Calculated properties

According to DFT (PBEsol), the (101̄1) Cr8 Ru5 surface (space group R3̄m) (11.8 Å film) has a near-Fermi-level density of states (DOS, window half-width ≈ 0.2 eV) of 1.180 states/eV per atom.